PBEsol on HSE06 geometries gives Cu in an interstitial position (Cu_i) in zinc-blende Si0.5Ge0.5 (an ordered alloy, charge 0, spin 1/2, about Td symmetry, nucleus: Ge with 4 Si at 2.40 Å, 4.81 Å from the atom with the most spin, mean of 4 alike) (remark: probably depends on the cell's size; the isotropic part lacks core polarization) an isotropic ⁷³Ge hyperfine constant of -8.19 MHz and a uniaxial part (A∥ − A_iso)/2 of the Ge-73 hyperfine tensor of -0.06 MHz.